As substituting for Ge in TiRuGe [Pnma] (1 in 8) was studied in DFT-PBEsol, where its DOS within ~0.4 eV of EF equals 0.604 states/eV per atom.